Calculated properties

Task: estimate the PBE result for ordered Sc1.5Al1.5YN4 (space group #8) ((010)-plane biaxial strain: -0.8%).
Answer: cell volume per atom 11.5 Å^3/atom

Q: What does PBEsol give for ordered In0.5Ga0.5BN2 (space group #38)?
A: The cell volume per atom is 9.2 Å^3/atom.